Calculated properties

## parallel bilayer of InSe in AbbA AbbA stacking, P⊥ = 2 GPa, sites bottom → top, anions uppercase
HSE06-D3(BJ) on r²SCAN+rVV10 geometries results
remark: not checked against measurements; sensitive to the layer spacing, which this method didn't relax
energy (enthalpy) relative to AbbA BccB stacking: 265.89 meV per unit cell